* gaseous Ti(OMe)4(NHMe2)⁻, doublet, anion of: (dimethylamine)tetramethoxotitanium: ωB97X-D3(BJ) highest Hirshfeld spin population on one methoxo ligand 0.04, Hirshfeld spin population on the dimethylamine ligand 0.02
* reaction Ni(iPr-amd)2* → Ni(CH3CH(CH3)NC(CH3)NC(CH3)CH3)(iPr-amd)* + H* on Al/Ni-terminated NiAl(110) precovered with 1.8 CH3CH(CH2)CH3 per nm², 1.64 nm² cell, iPr-amd: N,N'-diisopropylacetamidinate: rev-vdW-DF2 (remark: this method missed its lab check on clean surfaces' barriers) activation barrier from the adsorbed reactant 1.19 eV
* AlN, nearest-neighbor Zr_Al–Zr_Al pair, charge +1, spin 1/2, about Cs symmetry, nucleus: N with 2 Al at 1.85 to 1.87 Å and 2 Zr at 2.06 to 2.07 Å, 2.06 Å from the atom with the most spin: PBEsol on HSE06 geometries isotropic ¹⁴N hyperfine coupling a -1.43 MHz, axial ¹⁴N hyperfine coupling b (A∥ = a + 2b) 2.32 MHz, quadrupole coupling eQVzz/h of ¹⁴N 0.83 MHz, net spin on the atom (in its Voronoi cell) 0.072 electrons
* acid attack by aqueous H3O⁺ on the silicon nitride model cluster Si(NH2)2(OH)-NHSiH3 with hydrolysis of its Si–N bond, with 1 more explicit water and 1 M etchant, adduct-forming associative path: LC-ωPBE-D3(BJ)/SMD//B3LYP-D4 (remark: this method missed its lab check; with so few waters the separated reactants lie too high, so the etchant seems too reactive) Gibbs energy of the reactant complex relative to the separated reactants (25 °C) -41.1 kJ/mol, Gibbs energy of the first transition state relative to the separated reactants (Si-O forms, 25 °C) -27.1 kJ/mol, Gibbs energy of the first intermediate relative to the separated reactants (adduct, 25 °C) -36.8 kJ/mol, Gibbs energy of the second transition state relative to the separated reactants (2 H transfers, 25 °C) -7.8 kJ/mol, Gibbs energy of the second intermediate relative to the separated reactants (adduct, 25 °C) -98.8 kJ/mol, Gibbs energy of the third transition state relative to the separated reactants (2 H transfers, 25 °C) -6.4 kJ/mol
* clean GaSb(110), etch step CH3F(g) → CH3 (on 1 Sb) + F (on 1 Ga) (CH3F breaking its C-F bond), cell area 1.58 nm²: HSE06-D3(BJ)//r²SCAN+rVV10 (remark: not checked against measurements) adsorption energy before reaction (negative if bound) -0.36 eV, reaction energy (from the separated reactants to the product) -1.33 eV
* the aqueous cleavage of the Si-N bond of Si(OH)3-NHSi(OH)3 (a cluster model of silicon nitride) by HO2⁻ (keeping its O-O bond), 3 further explicit waters, etchant at 1 mol/L, associative path: r²SCAN-D4/SMD//B3LYP-D4 (remark: this method missed its lab check; ωB97M-V's Si-N barriers are far below those from measured etch rates) Gibbs energy barrier at 25 °C (largest rise from the reactants or any minimum reached first) 41.2 kJ/mol, log10 of the Eyring rate per bond in s⁻¹ (25 °C, 1 mol/L of etchant) 5.6
* initially bare Mo(110), then modified (added S: 3.6 per nm²), recoil ejection of Mo from the surface, kick along the outward normal to the Mo atom, which has 10 Mo-Mo and 1 Mo-S bonds to the surface and lies 1.68 Å below the highest atom, 0.84 nm² cell at 0 K, one trajectory after a recoil of 8.081 eV: r²SCAN molecular dynamics force pulling the Mo back (at 14.41 fs) 3.05 eV/Å, force pulling the Mo back (at 26.91 fs) 2.64 eV/Å, force pulling the Mo back (at 43.68 fs) 2.11 eV/Å, force pulling the Mo back (at 62.7 fs) 1.97 eV/Å, force pulling the Mo back (at 80.9 fs) 1.87 eV/Å, force pulling the Mo back (at 106.01 fs) 1.40 eV/Å
* V2AlC in P63/mmc, Zr migration by the vacancy mechanism, on Al's site, paired with a vacancy of Al: DFT (r2SCAN) magnetic moment of Zr (at the transition state) 0 μB, relaxation volume (at the transition state) 8.2 Å³, shortest Zr-V distance (at the transition state) 2.68 Å, shortest Zr-Al distance (at the transition state) 2.83 Å
* gas-phase ion-pair formation e⁻ + Fe(allyl)2 → Fe(allyl)⁺ + allyl⁻ + e⁻: CCSD(T)//ωB97X-D3(BJ) (remark: not checked against measurements; some of this molecule's thresholds have a large triples correction; a ground state's spin is unsure) thermochemical threshold energy at 0 K 9.61 eV
* ferroelectric orthorhombic HfO2, nearest-neighbor La_Hf–F_O pair, charge +1, spin 1/2, on the O site with 3 Hf at a mean 2.10 Å, about C1 symmetry, nucleus: Hf with 7 O at 2.03 to 2.26 Å, 4.01 Å from the atom with the most spin: r²SCAN on HSE06 geometries (remark: a lower, rearranged state exists; the electron may be partly the host's own; the isotropic part lacks core polarization) isotropic ¹⁷⁷Hf hyperfine coupling a 11.0 MHz, axial ¹⁷⁷Hf hyperfine coupling b (A∥ = a + 2b) 5.05 MHz
* α-In2Se3-type Al2SeTe2 QL, atomic order Te-Al-Se-Al-Te (bottom first), relaxed from a polar starting structure with the fourfold-coordinated metal at the bottom and the sixfold-coordinated one on top: r²SCAN+rVV10 lattice constant 4.012 Å
* amorphous In-Zn oxide (In:Zn = 1:3), O atom (of a hydroxyl; neighbours Zn at 2.05 Å (which has 4 O), In at 2.23 Å (6 O), In at 2.27 Å (4 O); H at 0.974 Å; 0.97 Å from the defect) at interstitial H (charge -1; as a hydroxyl; nearest metals In at 2.6 Å, Zn at 2.7 Å, In at 2.7 Å, Zn at 2.9 Å and Zn at 2.9 Å): HSE06 on r²SCAN geometries (remark: such values missed their lab check; a learned potential made the glass; it may ionize in a larger cell; metals trap two of the electrons, and in HSE06 such forms are almost never as stable as charge +1; includes a lasting rearrangement of the glass) quadrupole coupling C_Q of ¹⁷O -5.85 MHz, field-gradient asymmetry η 0.23
* gaseous Ti(SiH3)Cl3, name: trichloro(silyl)titanium: binary-encounter-Bethe (BEB) theory on G0W0 levels//ωB97X-D3(BJ) (remark: not checked against measurements) total electron-impact ionization cross section at 10 eV 0.0172 Å², total electron-impact ionization cross section at 12 eV 0.251 Å², total electron-impact ionization cross section at 15 eV 2.65 Å², total electron-impact ionization cross section at 20 eV 7.31 Å², total electron-impact ionization cross section at 30 eV 13.3 Å², total electron-impact ionization cross section at 50 eV 17.5 Å²
* the reaction CH2CHCH2* → CH2CHCH* + H* on Al/Rh-terminated RhAl(110) precovered with 4.0 Al(CH3) per nm², 1.01 nm² cell: r²SCAN+rVV10//rev-vdW-DF2 (remark: not checked against measurements) reaction energy (each species adsorbed separately) 0.53 eV
* beta-Ga2O3, nearest-neighbor V_Ga–Hf_Ga pair, charge 0, spin 1, on the Ga site with 4 O at a mean 1.84 Å and the Ga site with 4 O at a mean 1.84 Å, about C2h symmetry: DD-PBE0 on HSE06 geometries net spin on all the Ga atoms -0.03 electrons, net spin on all the Hf atoms 0.00 electrons, net spin on all the O atoms 2.03 electrons
* oxygen-vacancy–fluorine complex near the interface of o-Hf0.5Zr0.5O2(100) grown on a-SiO2, orthorhombic Hf0.5Zr0.5O2 side, distance to interface 1 = 5.9 Å: HISS (remark: one site in one model; not checked against measurements) passivation reaction energy (negative if exothermic) exchanging atoms with F2 molecules (Fermi level at mid-gap of orthorhombic Hf0.5Zr0.5O2) -5.49 eV, passivation reaction energy (negative if exothermic) from HF, releasing 1/2 H2 (Fermi level at mid-gap of orthorhombic Hf0.5Zr0.5O2) -2.45 eV